CsCd(NO2)3 (R3) by r2SCAN -> Kurtz–Perry effective second-harmonic generation coefficient dKP 3.78 pm/V, maximum SHG coefficient d for parallel pump and harmonic polarizations 6.23 pm/V, Miller's ratio 0.579 pm/V
α-HIO₃ by r2SCAN -> Kurtz–Perry effective second-harmonic generation coefficient dKP 5.60 pm/V, maximum SHG coefficient d for parallel pump and harmonic polarizations 7.65 pm/V, Miller's ratio 0.191 pm/V
Y2AlF9 (P-3m1) by r2SCAN -> Kurtz–Perry effective second-harmonic generation coefficient dKP 0.00 pm/V, maximum SHG coefficient d for parallel pump and harmonic polarizations 0.00 pm/V
trirutile LiNbWO₆ by r2SCAN -> Kurtz–Perry effective second-harmonic generation coefficient dKP 1.68 pm/V, maximum SHG coefficient d for parallel pump and harmonic polarizations 2.30 pm/V, Miller's ratio 0.027 pm/V
CrN₂ (P6̄m2, No. 187) by r2SCAN -> Kurtz–Perry effective second-harmonic generation coefficient dKP 35.1 pm/V, maximum SHG coefficient d for parallel pump and harmonic polarizations 50.9 pm/V, Miller's ratio 0.005 pm/V
RbOH (Cmc21) by r2SCAN -> Kurtz–Perry effective second-harmonic generation coefficient dKP 0.68 pm/V, maximum SHG coefficient d for parallel pump and harmonic polarizations 1.07 pm/V, Miller's ratio 0.213 pm/V
SrCu₂F₈ (I422, No. 97) by r2SCAN -> Kurtz–Perry effective second-harmonic generation coefficient dKP 0.00 pm/V, maximum SHG coefficient d for parallel pump and harmonic polarizations 0.00 pm/V
Ga₂Te₅ (Cc, No. 9) by r2SCAN -> Kurtz–Perry effective second-harmonic generation coefficient dKP 206 pm/V, maximum SHG coefficient d for parallel pump and harmonic polarizations 337 pm/V, Miller's ratio 0.118 pm/V
Cu₃TaSe₂S₂ (Cmm2, No. 35) by r2SCAN -> Kurtz–Perry effective second-harmonic generation coefficient dKP 7.21 pm/V, maximum SHG coefficient d for parallel pump and harmonic polarizations 9.67 pm/V, Miller's ratio 0.051 pm/V
In₅P₃S₃ (Pmm2, No. 25) by r2SCAN -> Kurtz–Perry effective second-harmonic generation coefficient dKP 30.7 pm/V, maximum SHG coefficient d for parallel pump and harmonic polarizations 47.0 pm/V, Miller's ratio 0.128 pm/V
SnSbBS₄ (P2₁, No. 4) by r2SCAN -> Kurtz–Perry effective second-harmonic generation coefficient dKP 4.20 pm/V, maximum SHG coefficient d for parallel pump and harmonic polarizations 7.54 pm/V, Miller's ratio 0.018 pm/V
Sr4Al6O12(SO4) (I-43m) by r2SCAN -> Kurtz–Perry effective second-harmonic generation coefficient dKP 0.18 pm/V, maximum SHG coefficient d for parallel pump and harmonic polarizations 0.25 pm/V, index of refraction 1.565, Miller's ratio 0.061 pm/V
SrLa2Te4 (I-42d) by r2SCAN -> Kurtz–Perry effective second-harmonic generation coefficient dKP 10.9 pm/V, maximum SHG coefficient d for parallel pump and harmonic polarizations 14.9 pm/V, Miller's ratio 0.019 pm/V
Bi(HSeO₃)(SeO₃) (Cmc2₁, No. 36) by r2SCAN -> Kurtz–Perry effective second-harmonic generation coefficient dKP 1.25 pm/V, maximum SHG coefficient d for parallel pump and harmonic polarizations 2.07 pm/V, Miller's ratio 0.099 pm/V
AgHgVO₄ (C2, No. 5) by r2SCAN -> Kurtz–Perry effective second-harmonic generation coefficient dKP 6.80 pm/V, maximum SHG coefficient d for parallel pump and harmonic polarizations 10.6 pm/V, Miller's ratio 0.103 pm/V
Au2O(SeO3)2 (Pba2) by r2SCAN -> Kurtz–Perry effective second-harmonic generation coefficient dKP 3.70 pm/V, maximum SHG coefficient d for parallel pump and harmonic polarizations 4.65 pm/V, Miller's ratio 0.054 pm/V
wurtzite-derived MgGeN₂ by r2SCAN -> Kurtz–Perry effective second-harmonic generation coefficient dKP 1.76 pm/V, maximum SHG coefficient d for parallel pump and harmonic polarizations 2.06 pm/V, Miller's ratio 0.037 pm/V
Li₂ZnSnS₄ (Pc, No. 7) by r2SCAN -> Kurtz–Perry effective second-harmonic generation coefficient dKP 6.50 pm/V, maximum SHG coefficient d for parallel pump and harmonic polarizations 12.8 pm/V, Miller's ratio 0.135 pm/V
Y₃NbO₇ (C222₁, No. 20) by r2SCAN -> Kurtz–Perry effective second-harmonic generation coefficient dKP 0.04 pm/V, maximum SHG coefficient d for parallel pump and harmonic polarizations 0.05 pm/V, Miller's ratio 0.001 pm/V
CaTiSi₂O₇ (C2, No. 5) by r2SCAN -> Kurtz–Perry effective second-harmonic generation coefficient dKP 3.69 pm/V, maximum SHG coefficient d for parallel pump and harmonic polarizations 5.92 pm/V, Miller's ratio 0.203 pm/V
Ag₂InBSe₄ (I4̄, No. 82) by r2SCAN -> Kurtz–Perry effective second-harmonic generation coefficient dKP 58.1 pm/V, maximum SHG coefficient d for parallel pump and harmonic polarizations 79.4 pm/V, Miller's ratio 0.156 pm/V
RbSr(CO3)F (P-6m2) by r2SCAN -> Kurtz–Perry effective second-harmonic generation coefficient dKP 1.38 pm/V, maximum SHG coefficient d for parallel pump and harmonic polarizations 2.00 pm/V, Miller's ratio 0.613 pm/V
InGaP₂S₈ (P222, No. 16) by r2SCAN -> Kurtz–Perry effective second-harmonic generation coefficient dKP 2.40 pm/V, maximum SHG coefficient d for parallel pump and harmonic polarizations 3.28 pm/V, Miller's ratio 0.084 pm/V
Zr₃O₃N₂ (Cm, No. 8) by r2SCAN -> Kurtz–Perry effective second-harmonic generation coefficient dKP 4.92 pm/V, maximum SHG coefficient d for parallel pump and harmonic polarizations 8.30 pm/V, Miller's ratio 0.058 pm/V
ZnHfN₂ (P3m1, No. 156) by r2SCAN -> Kurtz–Perry effective second-harmonic generation coefficient dKP 8.75 pm/V, maximum SHG coefficient d for parallel pump and harmonic polarizations 12.6 pm/V, Miller's ratio 0.032 pm/V
Mg3TeO6 (R3) by r2SCAN -> Kurtz–Perry effective second-harmonic generation coefficient dKP 1.22 pm/V, maximum SHG coefficient d for parallel pump and harmonic polarizations 1.52 pm/V, Miller's ratio 0.110 pm/V
CdZnSe₂ (P3m1, No. 156) by r2SCAN -> Kurtz–Perry effective second-harmonic generation coefficient dKP 15.4 pm/V, maximum SHG coefficient d for parallel pump and harmonic polarizations 37.0 pm/V, Miller's ratio 0.097 pm/V
HfNiGe (F4̄3m, No. 216) by r2SCAN -> Kurtz–Perry effective second-harmonic generation coefficient dKP 122 pm/V, maximum SHG coefficient d for parallel pump and harmonic polarizations 167 pm/V, index of refraction 4.202, Miller's ratio 0.026 pm/V
Zn₄B₆O₁₃ (I4̄3m, No. 217) by r2SCAN -> Kurtz–Perry effective second-harmonic generation coefficient dKP 0.72 pm/V, maximum SHG coefficient d for parallel pump and harmonic polarizations 0.98 pm/V, index of refraction 1.764, Miller's ratio 0.076 pm/V [measured: refractive index = 1.7464 (at 589 nm)]
ZnInAlTe₃Se (P1, No. 1) by r2SCAN -> Kurtz–Perry effective second-harmonic generation coefficient dKP 51.2 pm/V, maximum SHG coefficient d for parallel pump and harmonic polarizations 85.6 pm/V, Miller's ratio 0.166 pm/V
BaSrSnSe₄ (Ama2, No. 40) by r2SCAN -> Kurtz–Perry effective second-harmonic generation coefficient dKP 18.9 pm/V, maximum SHG coefficient d for parallel pump and harmonic polarizations 28.5 pm/V, Miller's ratio 0.218 pm/V
KLaSiSe₄ (P2₁, No. 4) by r2SCAN -> Kurtz–Perry effective second-harmonic generation coefficient dKP 3.03 pm/V, maximum SHG coefficient d for parallel pump and harmonic polarizations 5.48 pm/V, Miller's ratio 0.045 pm/V